LaMnO3 in Pnma (-1.6% biaxial strain in the (001) plane) was studied in PBEsol, where its density of electronic states g(E) within roughly 0.4 eV on either side of the Fermi level equals 0.246 states/eV per atom, its near-EF spin polarization equals -10.91 %, its maximum local spin moment equals 2.984 μ_B, its energy relative to the unstrained structure equals 3.754 meV atom⁻¹ and its average of the two in-plane principal stresses (tension taken as positive) equals -3.077 GPa. Experimentally, unstrained LaMnO3 (orthorhombic, Pnma) has an ordered moment of 3.7 μB (for Mn, 4.2 K).

FePt₂Au in P4/mmm was studied in PBEsol (remark: not the ground state; without LO-TO splitting), where its top zone-centre optical mode equals 187 cm⁻¹.

Sc₂OSeTe in R3m was studied in PBE+D3(BJ), where its mean atomic volume equals 19.1 Å3/atom.

Within r2SCAN, RuPt in R-3m (+0.5% isotropic strain within the (0001) plane) is found to have a density of electronic states g(E) within roughly 0.2 eV on either side of the Fermi level of 1.356 states/eV per atom, a Fermi-surface average of vF of 4.536 10⁵ m/s, an energy relative to the unstrained structure of 1.208 meV atom⁻¹ and an average of the two in-plane principal stresses (tension taken as positive) of 2.997 GPa.